first intermediate in the aqueous cleavage of the B-O bond of B(OH)F-OSi(OH)3 (a cluster model of borosilicate glass) by HF with H3PO4, 3 further explicit waters, etchant at 1 mol/L, its parts already together, associative path; at this point: adduct | ωB97M-V/SMD//B3LYP-D4 | Wiberg bond index (WBI) for the B-O bond to the departing group 0.81 | intrinsic atomic orbital partial charge on the central boron atom 1.00 e | charge of the departing O atom in the intrinsic atomic orbital basis -0.91 e
second transition state in the aqueous cleavage of the B-O bond of B(OH)2-OSi(OH)3 (a cluster model of borosilicate glass) by H3PO4, 1 further explicit water, etchant at 1 mol/L, associative path; at this point: B-O breaks and H transfer | ωB97M-V/SMD//B3LYP-D4 | Wiberg bond index (WBI) for the B-O bond to the departing group 0.55 | intrinsic atomic orbital partial charge on the central boron atom 0.89 e | charge of the departing O atom in the intrinsic atomic orbital basis -0.83 e
intermediate in the aqueous cleavage of the B-O bond of B(OH)F-OSi(OH)3 (a cluster model of borosilicate glass) by H2F3⁻, 3 further explicit waters, etchant at 1 mol/L, associative path; at this point: adduct | ωB97M-V/SMD//B3LYP-D4 | Wiberg bond index (WBI) for the B-O bond to the departing group 0.80 | intrinsic atomic orbital partial charge on the central boron atom 1.01 e | charge of the departing O atom in the intrinsic atomic orbital basis -0.92 e